Co (cobalt) (space group Fm-3m), (001) surface plane, 15.7 Å thick layer
functional: PBEsol
mean distance to the nearest neighbour: 2.437 Å
distance between the film's outermost nuclei: 13.80 Å
shortest distance between two atoms: 2.413 Å

Ga2PAs (space group Pm)
functional: r²SCAN
lattice constant a: 6.807 Å
lattice constant b: 3.930 Å
lattice constant c: 9.622 Å